Simulation summary

gas-phase reaction Zn(NEtMe)2 → Zn(NEtMe) + NEtMe by PBE0-D3(BJ) (remark: not checked against measurements) -> bond dissociation enthalpy at 298 K 280.1 kJ/mol, reaction entropy at 298 K and 1 bar 196 J/(mol K)
gas-phase reaction TiCpI3 → TiCpI2 + I by PBE0-D3(BJ) -> bond dissociation enthalpy at 298 K 208.0 kJ/mol, reaction entropy at 298 K and 1 bar 165 J/(mol K)
gas-phase reaction SiH3(NC4H8) → SiH3 + NC4H8, NC4H8: pyrrolidino by ωB97M(2)//PBE0-D3(BJ) (remark: not checked against measurements) -> bond dissociation enthalpy at 298 K 375.2 kJ/mol
gas-phase reaction ZnCl2(OMe2) → ZnCl2 + Me2O by r2SCAN-D4//PBE0-D3(BJ) (remark: not checked against measurements) -> bond dissociation enthalpy at 298 K 68.6 kJ/mol
the gas-phase reaction PtCl2(tmeda) → PtCl(tmeda) + Cl, tmeda: tetramethylethylenediamine by ωB97M-V//PBE0-D3(BJ) (remark: not checked against measurements) -> bond dissociation enthalpy at 298 K 391.6 kJ/mol, Gibbs energy of reaction at 298 K and 1 bar 344 kJ/mol, Gibbs energy of reaction at 500 K and 1 bar 312 kJ/mol, Gibbs energy of reaction at 700 K and 1 bar 280 kJ/mol
the gas-phase reaction InMe2(NMe2) → InMe2 + NMe2 by CCSD(T)//PBE0-D3(BJ) (remark: not checked against measurements) -> bond dissociation enthalpy at 298 K 272.4 kJ/mol
gas-phase reaction SeMe(OiPr) → SeMe + OiPr by PBE0-D3(BJ) (remark: not checked against measurements) -> bond dissociation enthalpy at 298 K 215.9 kJ/mol, reaction entropy at 298 K and 1 bar 165 J/(mol K)
gas-phase reaction Ru(MeCp)(dmpd) → Ru(MeCp) + dmpd, dmpd: 2,4-dimethylpentadienyl by CCSD(T)//PBE0-D3(BJ) (remark: not checked against measurements) -> bond dissociation enthalpy at 298 K 538.7 kJ/mol
gas-phase reaction GaCl2(OiPr) → GaCl2 + OiPr by CCSD(T)//PBE0-D3(BJ) (remark: not checked against measurements) -> bond dissociation enthalpy at 298 K 380.6 kJ/mol
gas-phase reaction Sn(SiCl3)Cl3 → SnCl3 + SiCl3 by ωB97M(2)//PBE0-D3(BJ) -> bond dissociation enthalpy at 298 K 260.3 kJ/mol
the gas-phase reaction Co(tfac)3 → Co(tfac)2 + tfac, tfac: trifluoroacetylacetonato by r2SCAN-D4//PBE0-D3(BJ) (remark: not checked against measurements; the functionals disagree widely) -> bond dissociation enthalpy at 298 K 259.1 kJ/mol
gas-phase reaction AlHBr2 → AlBr2 + H by PBE0-D3(BJ) (remark: not checked against measurements) -> bond dissociation enthalpy at 298 K 323.6 kJ/mol, reaction entropy at 298 K and 1 bar 116 J/(mol K)